Simulation summary

According to hybrid DFT (HSE06), the (100) surface plane of tetragonal Bi₄Ni in P4/nbm (9.7 Å film) has a computed band gap of 0.00 eV. At the r²SCAN+D3(BJ) level, monoclinic Bi₂TeSeS in C2/m shows a computed band gap of 0.60 eV.